DFT results

ordered In0.75Al0.25Sb [P3m1] was studied in r2SCAN meta-GGA (remark: without LO-TO splitting), where its highest zone-center phonon frequency equals 308 cm⁻¹. C40 tantalum digermanide was studied in PBEsol+SOC, where its density of states within about 0.2 eV of the Fermi level equals 0.372 states/eV per atom.